Simulation summary

optB88-vdW predicts that substitutional iron on the cobalt site (FeCo) in Sc-Co-Al compound ScCoAl5 (P4/mmm) (sublattice concentration 1/4) (remark: doubtful: it includes the strain energy of another functional's geometry) has a substitution energy of 0.45 eV.
BLYP gives substitutional iron on the platinum site (FePt) in Pt-Au compound PtAu2 (I4/mmm) (sublattice concentration 1/9) (remark: doubtful: it includes the strain energy of another functional's geometry) a substitution energy of -0.08 eV.
r²SCAN+SOC predicts that Ca substituting for Hf (4-fold site) in Hf3Ge2 (P4/mbm) (1 in 18) (remark: doubtful: it includes the strain energy of another functional's geometry) has a substitution energy of 1.61 eV.
r²SCAN+rVV10 predicts that Ag substituting for Mn in MnAl12 (Im-3) (1 in 4) (remark: doubtful) has a substitution energy of 2.02 eV.